Computed values

- La,Ti-codoped polar orthorhombic (Pca2_1) Hf0.5Zr0.5O2 with La on 12.5% and Ti on 6.25% of the cation sites and compensating vacancies on 3.12% of the O sites, mechanically free, single SQS configuration Hf13Zr13La4Ti2O62, uniform polarization flip, spacer layers turn polar and polar layers turn into spacers: r2SCAN+rVV10 (remark: this method missed its lab check; includes an atom's hop to another site; real films switch at far lower fields) intrinsic coercive field from the path's steepest slope (forward) 11.0 MV/cm, intrinsic coercive field from the path's steepest slope (backward) 3.0 MV/cm
- wurtzite GaN containing 33.3 at.% indium relative to total cations, (0001) film, +1% biaxial strain, Ga32In16N48 SQS cell, homogeneous polarization switching via the h-BN-like structure: LDA (remark: the same calculation in r2SCAN+rVV10 missed its lab check; real films switch at far lower fields) intrinsic coercive field from the path's steepest slope (forward) 37.9 MV/cm, intrinsic coercive field from the path's steepest slope (backward) 38.7 MV/cm
- wurtzite AlN containing 25 at.% gadolinium relative to total cations, fully relaxed, one Al36Gd12N48 SQS, uniform switching through the layered hexagonal (P6_3/mmc) structure: LDA (remark: the same calculation in r2SCAN+rVV10 missed its lab check; real films switch at far lower fields) intrinsic coercive field from the path's steepest slope (forward) 26.6 MV/cm, intrinsic coercive field from the path's steepest slope (backward) 24.2 MV/cm
- wurtzite GaN alloyed with Mg and Zr at 12.5% and 12.5% of the cation sites, respectively, fully relaxed, one Ga36Mg6Zr6N48 SQS, uniform switching through the layered hexagonal (P6_3/mmc) structure: LDA (remark: the same calculation in r2SCAN+rVV10 missed its lab check; real films switch at far lower fields) intrinsic coercive field from the path's steepest slope (forward) 23.8 MV/cm, intrinsic coercive field from the path's steepest slope (backward) 24.9 MV/cm
- In-doped polar orthorhombic ZrO2 (Pca2₁) with In on 12.5% of cation sites and charge-compensating vacancies on 3.12% of O sites, mechanically free, single SQS configuration Zr28In4O62, uniform polarization flip, spacer layers turn polar and polar layers turn into spacers: r²SCAN (remark: the same calculation in r2SCAN+rVV10 missed its lab check; real films switch at far lower fields) intrinsic coercive field from the path's steepest slope (forward) 6.7 MV/cm, intrinsic coercive field from the path's steepest slope (backward) 6.7 MV/cm
- Mg-doped polar orthorhombic HfO2 (Pca2₁) with Mg on 3.12% of cation sites and charge-compensating vacancies on 1.56% of O sites, mechanically free, single SQS configuration Hf31MgO63, uniform polarization flip, spacer layers turn polar and polar layers turn into spacers: LDA (remark: the same calculation in r2SCAN+rVV10 missed its lab check; another path to the same state is lower; real films switch at far lower fields) intrinsic coercive field from the path's steepest slope (forward) 22.8 MV/cm, intrinsic coercive field from the path's steepest slope (backward) 19.7 MV/cm
- polar o-ZrO2 with 6.25% of the cations replaced by Ti, uniform cation-plane-crossing switching path through Pbcm (oxygen crosses), (001) film, ε_biax = +2%, one quasirandom Zr30Ti2O64 cell: r2SCAN+rVV10 (remark: this method missed its lab check; real films switch at far lower fields) intrinsic coercive field from the path's steepest slope (forward) 13.2 MV/cm, intrinsic coercive field from the path's steepest slope (backward) 13.2 MV/cm
- Ga,Sc-codoped polar orthorhombic (Pca2_1) ZrO2 with Ga on 3.12% and Sc on 3.12% of the cation sites and compensating vacancies on 1.56% of the O sites, mechanically free, single SQS configuration Zr30GaScO63, uniform polarization flip, spacer layers turn polar and polar layers turn into spacers: r2SCAN+rVV10 (remark: this method missed its lab check; real films switch at far lower fields) intrinsic coercive field from the path's steepest slope (forward) 6.8 MV/cm, intrinsic coercive field from the path's steepest slope (backward) 5.5 MV/cm
- polar orthorhombic (Pca21) ZrO2 with Al on 6.25% of the cation sites and compensating vacancies on 1.56% of the O sites, (001) film at -1% biaxial strain, one quasi-random Zr30Al2O63 cell, uniform polarization reversal through the tetragonal structure: LDA (remark: the same calculation in r2SCAN+rVV10 missed its lab check; real films switch at far lower fields) intrinsic coercive field from the path's steepest slope (forward) 11.6 MV/cm, intrinsic coercive field from the path's steepest slope (backward) 7.8 MV/cm
- wurtzite Ga0.75Sc0.25N containing 8.33 at.% boron relative to total cations, fully relaxed, one Ga32Sc12B4N48 SQS, uniform switching through the layered hexagonal (P6_3/mmc) structure: r²SCAN (remark: the same calculation in r2SCAN+rVV10 missed its lab check; real films switch at far lower fields) intrinsic coercive field from the path's steepest slope (forward) 24.2 MV/cm, intrinsic coercive field from the path's steepest slope (backward) 27.6 MV/cm
- polar orthorhombic (Pca21) ZrO2, (111) film at +3% biaxial strain, uniform polarization reversal through the tetragonal structure: r²SCAN (remark: the same calculation in r2SCAN+rVV10 missed its lab check; the tetragonal structure is no minimum here, so the path may pass by others; real films switch at far lower fields) intrinsic coercive field from the path's steepest slope (forward) 3.7 MV/cm, intrinsic coercive field from the path's steepest slope (backward) 3.2 MV/cm
- wurtzite AlN containing 25 at.% scandium relative to total cations, (0001) film, -2% biaxial strain, Al36Sc12N48 SQS cell, homogeneous polarization switching via the h-BN-like structure: r²SCAN (remark: the same calculation in r2SCAN+rVV10 missed its lab check; real films switch at far lower fields) intrinsic coercive field from the path's steepest slope (forward) 35.7 MV/cm, intrinsic coercive field from the path's steepest slope (backward) 35.4 MV/cm
- Ga-doped polar orthorhombic Hf0.5Zr0.5O2 (Pca2₁) with Ga on 6.25% of cation sites and charge-compensating vacancies on 1.56% of O sites, uniform cation-plane-crossing switching path through Pbcm (oxygen crosses), (111) film, ε_biax = +2%, one quasirandom Hf15Zr15Ga2O63 cell: r²SCAN (remark: the same calculation in r2SCAN+rVV10 missed its lab check; real films switch at far lower fields) intrinsic coercive field from the path's steepest slope (forward) 17.0 MV/cm, intrinsic coercive field from the path's steepest slope (backward) 15.6 MV/cm
- polar orthorhombic (space group No. 29) HfO2 with Sn on 6.25% of cation sites and uncompensated V_O on 1.56% of the O sublattice, mechanically free, single SQS configuration Hf30Sn2O63, uniform polarization flip, spacer layers turn polar and polar layers turn into spacers: PBEsol (remark: the same calculation in r2SCAN+rVV10 missed its lab check; real films switch at far lower fields) intrinsic coercive field from the path's steepest slope (forward) 14.0 MV/cm, intrinsic coercive field from the path's steepest slope (backward) 11.7 MV/cm
- polar orthorhombic (Pca21) HfO2 with Yb on 12.5% of the cation sites and compensating vacancies on 3.12% of the O sites, stress-free, one quasi-random Hf28Yb4O62 cell, uniform polarization reversal with the polar and spacer layers swapping roles: PBEsol (remark: the same calculation in r2SCAN+rVV10 missed its lab check; real films switch at far lower fields) intrinsic coercive field from the path's steepest slope (forward) 9.0 MV/cm, intrinsic coercive field from the path's steepest slope (backward) 4.2 MV/cm
- Al,Ge-codoped polar orthorhombic (Pca2_1) Hf0.5Zr0.5O2 with Al on 6.25% and Ge on 3.12% of the cation sites and compensating vacancies on 1.56% of the O sites, zero external stress, single Zr15Hf14Al2GeO63 SQS cell, concerted ferroelectric switching by O migration across the cation layers via Pbcm: r2SCAN+rVV10 (remark: this method missed its lab check; real films switch at far lower fields) intrinsic coercive field from the path's steepest slope (forward) 18.4 MV/cm, intrinsic coercive field from the path's steepest slope (backward) 16.3 MV/cm
- polar orthorhombic (Pca21) Hf0.5Zr0.5O2 with Al on 6.25% of the cation sites and compensating vacancies on 1.56% of the O sites, (111) film at -1% biaxial strain, one quasi-random Hf15Zr15Al2O63 cell, uniform polarization reversal with the polar and spacer layers swapping roles: PBEsol (remark: the same calculation in r2SCAN+rVV10 missed its lab check; real films switch at far lower fields) intrinsic coercive field from the path's steepest slope (forward) 7.1 MV/cm, intrinsic coercive field from the path's steepest slope (backward) 5.3 MV/cm
- polar o-ZrO2 with 12.5% of the cations replaced by Sn, mechanically free, single SQS configuration Zr28Sn4O64, uniform polarization flip, spacer layers turn polar and polar layers turn into spacers: r2SCAN+rVV10 (remark: this method missed its lab check; another path to the same state is lower; real films switch at far lower fields) intrinsic coercive field from the path's steepest slope (forward) 10.5 MV/cm, intrinsic coercive field from the path's steepest slope (backward) 10.5 MV/cm
- polar o-HfO2 with 75% of the cations replaced by Zr, mechanically free, single SQS configuration Zr24Hf8O64, uniform polarization flip, spacer layers turn polar and polar layers turn into spacers: PBEsol (remark: the same calculation in r2SCAN+rVV10 missed its lab check; another path to the same state is lower; real films switch at far lower fields) intrinsic coercive field from the path's steepest slope (forward) 16.9 MV/cm, intrinsic coercive field from the path's steepest slope (backward) 16.8 MV/cm
- Bi-doped polar orthorhombic Hf0.5Zr0.5O2 (Pca2₁) with Bi on 12.5% of cation sites and charge-compensating vacancies on 3.12% of O sites, mechanically free, single SQS configuration Hf14Zr14Bi4O62, uniform polarization flip, spacer layers turn polar and polar layers turn into spacers: LDA (remark: the same calculation in r2SCAN+rVV10 missed its lab check; real films switch at far lower fields) intrinsic coercive field from the path's steepest slope (forward) 9.6 MV/cm, intrinsic coercive field from the path's steepest slope (backward) 4.6 MV/cm
- Y-doped polar orthorhombic ZrO2 (Pca2₁) with Y on 6.25% of cation sites and charge-compensating vacancies on 1.56% of O sites, uniform cation-plane-crossing switching path through Pbcm (oxygen crosses), (111) film, ε_biax = +2%, one quasirandom Zr30Y2O63 cell: r²SCAN (remark: the same calculation in r2SCAN+rVV10 missed its lab check; real films switch at far lower fields) intrinsic coercive field from the path's steepest slope (forward) 17.2 MV/cm, intrinsic coercive field from the path's steepest slope (backward) 15.9 MV/cm
- Ga,Sc-codoped polar orthorhombic (Pca2_1) Hf0.5Zr0.5O2 with Ga on 3.12% and Sc on 3.12% of the cation sites and compensating vacancies on 1.56% of the O sites, mechanically free, single SQS configuration Hf15Zr15GaScO63, uniform polarization flip, spacer layers turn polar and polar layers turn into spacers: r2SCAN+rVV10 (remark: this method missed its lab check; another path to the same state is lower; real films switch at far lower fields) intrinsic coercive field from the path's steepest slope (forward) 17.1 MV/cm, intrinsic coercive field from the path's steepest slope (backward) 13.7 MV/cm
- Al-doped polar orthorhombic HfO2 (Pca2₁) with Al on 6.25% of cation sites and charge-compensating vacancies on 1.56% of O sites, uniform cation-plane-crossing switching path through Pbcm (oxygen crosses), (111) film, ε_biax = -2%, one quasirandom Hf30Al2O63 cell: r²SCAN (remark: the same calculation in r2SCAN+rVV10 missed its lab check; the polar phase is strongly distorted; real films switch at far lower fields) intrinsic coercive field from the path's steepest slope (forward) 20.0 MV/cm, intrinsic coercive field from the path's steepest slope (backward) 15.4 MV/cm
- polar orthorhombic (Pca21) Hf0.5Zr0.5O2 with Nb on 12.5% of the cation sites and compensating vacancies on 3.12% of the cation sites, stress-free, one quasi-random Zr14Hf13Nb4O64 cell, uniform polarization reversal through the tetragonal structure: LDA (remark: the same calculation in r2SCAN+rVV10 missed its lab check; the tetragonal structure is no minimum here, so the path may pass by others; real films switch at far lower fields) intrinsic coercive field from the path's steepest slope (forward) 14.1 MV/cm, intrinsic coercive field from the path's steepest slope (backward) 11.4 MV/cm
- polar orthorhombic (Pca21) HfO2 with Ce on 25% of the cation sites, stress-free, one quasi-random Hf24Ce8O64 cell, uniform polarization reversal through the tetragonal structure: r2SCAN+rVV10 (remark: this method missed its lab check; the tetragonal structure is distorted; real films switch at far lower fields) intrinsic coercive field from the path's steepest slope (forward) 8.3 MV/cm, intrinsic coercive field from the path's steepest slope (backward) 6.9 MV/cm
- polar orthorhombic (Pca21) HfO2 with Al on 6.25% of the cation sites, compensating vacancies on 1.56% of the O sites and uncompensated vacancies on 1.56% of the O sites, stress-free, one quasi-random Hf30Al2O62 cell, uniform polarization reversal with oxygen crossing the cation planes, through Pbcm: PBEsol (remark: the same calculation in r2SCAN+rVV10 missed its lab check; real films switch at far lower fields) intrinsic coercive field from the path's steepest slope (forward) 18.6 MV/cm, intrinsic coercive field from the path's steepest slope (backward) 16.1 MV/cm
- polar orthorhombic (Pca21) Hf0.5Zr0.5O2 with Ti on 12.5% of the cation sites, stress-free, one quasi-random Hf14Zr14Ti4O64 cell, uniform polarization reversal with oxygen crossing the cation planes, through Pbcm: PBEsol (remark: the same calculation in r2SCAN+rVV10 missed its lab check; real films switch at far lower fields) intrinsic coercive field from the path's steepest slope (forward) 14.0 MV/cm, intrinsic coercive field from the path's steepest slope (backward) 14.0 MV/cm
- Gd,Ce-codoped polar orthorhombic (Pca2_1) Hf0.5Zr0.5O2 with Gd on 6.25% and Ce on 3.12% of the cation sites and compensating vacancies on 1.56% of the O sites, zero external stress, single Zr15Hf14Gd2CeO63 SQS cell, concerted ferroelectric switching via tetragonal geometry: r²SCAN (remark: the same calculation in r2SCAN+rVV10 missed its lab check; real films switch at far lower fields) intrinsic coercive field from the path's steepest slope (forward) 9.9 MV/cm, intrinsic coercive field from the path's steepest slope (backward) 6.0 MV/cm
- polar orthorhombic (Pca21) ZrO2 with Sr on 3.12% of the cation sites and compensating vacancies on 1.56% of the O sites, (001) film at -3% biaxial strain, one quasi-random Zr31SrO63 cell, uniform polarization reversal through the tetragonal structure: r²SCAN (remark: the same calculation in r2SCAN+rVV10 missed its lab check; real films switch at far lower fields) intrinsic coercive field from the path's steepest slope (forward) 8.9 MV/cm, intrinsic coercive field from the path's steepest slope (backward) 5.9 MV/cm
- wurtzite ZnO containing 16.7 at.% magnesium relative to total cations, (0001) film, 0% biaxial strain, Zn40Mg8O48 SQS cell, homogeneous polarization switching via the h-BN-like structure: PBEsol (remark: the same calculation in r2SCAN+rVV10 missed its lab check; real films switch at far lower fields) intrinsic coercive field from the path's steepest slope (forward) 25.5 MV/cm, intrinsic coercive field from the path's steepest slope (backward) 25.5 MV/cm
- wurtzite AlN with Sc on 33.3% of the cation sites, (0001) film at +2% biaxial strain, one quasi-random Al32Sc16N48 cell, uniform polarization reversal through the layered hexagonal structure: r2SCAN+rVV10 (remark: this method missed its lab check; real films switch at far lower fields) intrinsic coercive field from the path's steepest slope (forward) 13.7 MV/cm, intrinsic coercive field from the path's steepest slope (backward) 13.6 MV/cm
- wurtzite AlN with In on 16.7% of the cation sites, with the dopants filling adjacent basal planes in turn, stress-free, Al40In8N48 cell, uniform polarization reversal through the layered hexagonal structure: LDA (remark: the same calculation in r2SCAN+rVV10 missed its lab check; real films switch at far lower fields) intrinsic coercive field from the path's steepest slope (forward) 33.1 MV/cm, intrinsic coercive field from the path's steepest slope (backward) 33.5 MV/cm